formula	space group	case	functional	remark	surface energy [J/m2]
tetragonal TiTe4 (titanium telluride)	#124	(110) surface plane, 18.2 Å thick film	PBEsol	-	0.27
FrSeO2F	P21/m	(010) surface, 16.5 Å film	HSE06	-	0.16
tetragonal Zr2WSi2 (zirconium tungsten silicide)	#127	(100) surface plane, 10.0 Å thick film	PBEsol	-	2.75
tetragonal HfNb4N5 (hafnium niobium nitride)	#87	(100) surface plane, 14.1 Å thick film	r2SCAN	-	1.91
tetragonal Sc2RuZn2 intermetallic	#139	(110) surface plane, 4.5 Å thick film	PET-MAD-S 1.6 (machine-learned potential)	-	1.44
tetragonal Fe3Co3Ni intermetallic	#107	(110) surface plane, 5.2 Å thick film	r2SCAN	-	2.51
orthorhombic Pt2Cu intermetallic	#62	(001) surface plane, 8.1 Å thick film	HSE06	doubtful: it includes the strain energy of another functional's geometry	1.70
rhombohedral RhCo2NiAl4 intermetallic	#166	(10-10) surface plane, 4.7 Å thick film	HSE06	doubtful: it includes the strain energy of another functional's geometry	2.27